Calculated properties

We ran HSE06 ΔSCF on r²SCAN+rVV10 geometries on a Hf atom (bonded to 4 O, and to 3 O of the surface) of intact adsorbed Hf(OMe)4 on amorphous HfO2 with 6.7 OH per nm² (coverage 0.84 per nm²) (remark: its lab check passed, but had no case like this; one small patch, and a learned potential made the glass; less sure for a transition metal in a compound) and found that its hafnium 4f7/2 core-electron binding energy shift (ΔCEBE) from the same level in the substrate is 0.82 eV.